Mg2FeIr5B2 (P4/mbm) / DFT-r2SCAN / atomic volume: 12.8 Å³ per atom
PrY7Ta24N48 (Cm) / r2SCANh (remark: 4f levels left out) / calculated energy gap: 1.40 eV
CuHg2GaS4(001) slab (I-42m) / r2SCAN+rVV10 (remark: about 0.6 eV more on a face of like energy) / semilocal ionization energy: 5.00 eV / semilocal EA: 4.73 eV
Sc12MgCo5 (Immm), (010) surface / DFT-r2SCAN / E_ads(H) from r2SCAN: -1.08 eV / ΔE_CH3* (r2SCAN): -0.41 eV / E_ads(H) − E_ads(CH3) (r²SCAN): -0.67 eV
NaIr2O6(0001) slab (P-31m) / DFT-r2SCAN / surface formation energy: 0.30 J/m^2
ordered BeGeAs1.5P0.5 (C2), germanium-on-beryllium antisite (Ge_Be) / the study of a defect in HSE06 (with r2SCAN's lattice and size correction) / deepest defect energy level above the VBM or below the CBM, whichever is closer (DFT-HSE06): 0.19 eV
BaTb2PdO5 (P4/mbm) / GW (G0W0 from r2SCAN) (remark: 4f levels left out) / calculated energy gap: 4.13 eV
Ni2Te (Cmcm) / r2SCAN+rVV10 / compression modulus: 44 GPa